First-principles data

[HSE06-D3(BJ)//r2SCAN+rVV10] silicon (111) surface with one Si–H bond per top-layer atom, reaction Si-H* + SiCl4 → Si-SiCl3* + HCl (ligand exchange on a hydrogen-ended surface), 1.15 nm² supercell (remark: its k-points omit Γ, so the gap may be too wide): post-reaction slab LUMO (vs. vacuum, any volatile product removed) = -3.77 eV